Computed values

- planar-constrained hexagonal h-GaN with 25% of the cations replaced by Sc, clamped to the wurtzite phase's (0001) plane at -1% biaxial strain, one quasi-random Ga36Sc12N48 cell: DFT (LDA) (remark: not checked against measurements) energy relative to the wurtzite film 438.7 meV per formula unit
- clean (100)-oriented TiN surface, reaction C6H6 → C6H5* + H* (by C-H scission, with the H going to the surface's N), 1.16 nm² cell: RPBE//r2SCAN+rVV10 (remark: r2SCAN+rVV10 missed its lab check on barriers; its electronic state is in doubt) activation barrier (from the adsorbed state) 1.27 eV, transition-state energy (relative to the separated reactants) 1.68 eV
- Ti(NMe2)4 adsorbed on Ge(100)-(2×1), with one Cl on each dimer atom, coverage 0.78 per nm², intact: r2SCAN+rVV10 (remark: not checked against measurements; the gap nearly closes, so it's sensitive to the cell and method; at best metastable, as a reacted form is lower in r2SCAN+rVV10) adsorption energy (negative if bound) -0.63 eV
- clean Si(100)-p(2×2) with buckled dimers, Si atom (bonded to 3 Cl and Si, and to Si of the surface) of intact adsorbed Si2Cl6, coverage 0.85 per nm²: r2SCAN ΔSCF on r2SCAN+rVV10 geometries (remark: its lab check passed, but had no case like this; at best metastable, as a reacted form is lower) core-level Si 2p3/2 binding energy (from the vacuum level of the adsorbate-free surface, calibrated to one measured line) 106.80 eV, core-level Si 2p3/2 binding-energy shift (relative to the substrate's own line) 2.55 eV, initial-state part of the Si 2p3/2 shift (relative to the substrate's own line) 1.95 eV, final-state (screening) part of the Si 2p3/2 shift (relative to the substrate's own line) 0.60 eV
- wurtzite GaN with B on 4.17% of the cation sites, (0001) film at +3% biaxial strain, one quasi-random Ga46B2N48 cell: r2SCAN+rVV10 density 5.848 g/cm³, effective polar phonon frequency (perpendicular to c) 510 cm-1, effective polar phonon frequency (along c) 519 cm-1
- Σ5 (110)/(7-10)[001] asymmetric tilt grain boundary in bcc W: DFT-r2SCAN (remark: not checked against measurements) work of separation to the crystal's plain, relaxed faces 4.93 J/m², work of cleaving the perfect crystal on the boundary's planes 7.84 J/m²
- intermetallic PdAl (space group P2$_{1}$3), r2SCAN structure: LAK product ρλ of resistivity and mean free path (constant mean free path) 18.1 ×10⁻¹⁶ Ω m²
- amorphous In-Ga-Zn oxide (In:Ga:Zn = 2:1:1), In atom (bonded to 6 O; 3.83 Å from the defect) at an O vacancy (charge +2; the missing O was bonded to 2 In and 1 Zn; nearest metals In at 2.5 Å, In at 2.5 Å, Zn at 2.6 Å, Ga at 2.7 Å and Ga at 3.4 Å): HSE06 on r2SCAN geometries (remark: such values missed their lab check, which had only other elements; a learned potential made the glass) quadrupole coupling C_Q of ¹¹⁵In 134 MHz
- dissociative electron attachment to gas-phase Mo(CO)5(N2) producing Mo(CO)4(N2)⁻ and CO: r2SCAN-D4//ωB97X-D3(BJ) (remark: not checked against measurements) thermochemical threshold energy at 0 K -0.30 eV
- reaction MoF5(g) + 5/8 Si2Cl6(g) + 15/8 H2(g) → Mo(s) + 5/4 SiF4(g) + 15/4 HCl(g): CCSD(T) with measured sublimation enthalpies reaction enthalpy at 298 K -5.08 eV
- C$_{2}$F$_{5}$⁻ formation through loss of neutral FCO in DEA to gaseous C$_{2}$F$_{5}$COF, parent molecule: pentafluoropropionyl fluoride: ωB97M-V//ωB97X-D3(BJ) (remark: not checked against measurements) thermochemical threshold energy at 0 K 1.80 eV
- amorphous SiO$_{2}$ with a surface OH concentration of 4.1 per nm², reaction OH* + CF3COOH → O2CCF3* + H2O (surface group's replacement), 1.45 nm² cell: HSE06-D3(BJ)//r2SCAN+rVV10 (remark: not checked against measurements; one patch of a glass that a learned potential made) adsorption energy before reaction (negative if bound) -0.97 eV, reaction energy (from the separated reactants to the separated products) 0.05 eV, reaction energy (from the separated reactants to the separated products, at the best site found) -0.09 eV, reaction energy (from the separated reactants to the adsorbed products, before desorption) -0.46 eV, desorption energy of the gaseous product 0.52 eV